{"formula": "4H-silicon carbide", "case": "B–Cl defect pair (BSi–ClC), 4H polytype, +2 charge state, Si site with 4 C neighbors at 1.88–1.89 Å and C site with 4 Si neighbors at 1.88–1.90 Å", "xc": "DFT-r2SCAN", "remark": "such values missed their lab check", "initial-state C 1s core-level binding-energy shift relative to the perfect crystal, averaged over 3 atoms 2.1 Å from the defect center [eV]": 0.86, "initial-state Si 2p core-level binding-energy shift relative to the perfect crystal, averaged over 3 atoms 2.9 Å from the defect center [eV]": 1.62, "initial-state Si 2p core-level binding-energy shift relative to the perfect crystal, averaged over 5 atoms 3.1 Å from the defect center [eV]": 0.71, "initial-state C 1s core-level binding-energy shift relative to the perfect crystal, averaged over 4 atoms 3.3 Å from the defect center [eV]": 1.02, "initial-state Si 2p core-level binding-energy shift relative to the perfect crystal, averaged over 3 atoms 3.7 Å from the defect center [eV]": 0.55, "C 1s EB(defective) − EB(pristine) in the initial-state picture for an atom 4.2 Å from the defect centre [eV]": 1.02}